Simulation summary

Crystal & Space group & Theory & Remark & Result \\
\hline
Rb$_3$FrSe$_2$ & P$\bar{4}$m2, #115 & HSE03 & - & volume 46.3 Å³ per atom \\
Sc2S2BrI & Pmm2 & rVV10 & doubtful & mean electron effective mass 1.74 electron masses \\
Ti2PtS2Se4 & P3m1 & r2SCAN+rVV10 & - & volume 21.2 Å³ per atom \\
SnBiInS & R3m, #160 & OFR2 & - & theoretical band gap 0.00 eV \\
AuNb$_2$Ta$_3$ & P4/mmm, #123 & HSE06 hybrid DFT & - & theoretical band gap 0.00 eV \\
BiTl$_2$CsF$_6$ & R3, #146 & HSE06+BSE & - & binding energy of the lowest direct exciton 1.298 eV; energy of the lowest bright exciton 4.417 eV; refractive index at 589 nm with excitons 1.885 \\
Fe$_2$BaPAs & I4mm, #107 & PET-OMat-S (machine-learned potential) & - & shear modulus (Hill average) 44.82 GPa; Young's modulus (Hill average) 112.7 GPa; elastic constant C11 141.1 GPa; elastic constant C12 43.98 GPa; elastic constant C13 48.85 GPa; elastic constant C33 129.3 GPa \\
Cu$_3$Ti$_2$Mg & P4/mmm, #123 & DFT (PBEsol) & - & density of states within about 0.2 eV of the Fermi level 0.832 states/eV per atom; spin polarisation near the Fermi level 1.15 %; shear modulus (Hill average) 42.15 GPa; Young's modulus (Hill average) 112.2 GPa; elastic constant C11 133.2 GPa; elastic constant C12 97.41 GPa \\
KAlPH & P63mc & DFT (PBEsol) & - & elastic constant C33 52.93 GPa; elastic constant C44 25.44 GPa; Poisson's ratio (Hill average) 0.230; longitudinal speed of sound in a polycrystal 6.168 km/s; transverse speed of sound in a polycrystal 3.652 km/s; elastic Debye temperature 444.7 K \\
NiWS4 & P2/c & r2SCAN meta-GGA & - & lowest optical phonon at the zone centre (negative if imaginary) -59.09 cm⁻¹ \\
AlNi$_4$ZnP & P4/mmm, #123 & WC & - & density of states within about 0.2 eV of the Fermi level 0.668 states/eV per atom \\
Zn$_2$SeSF$_2$ & P1, #1 & AM05+U & - & theoretical band gap 2.00 eV \\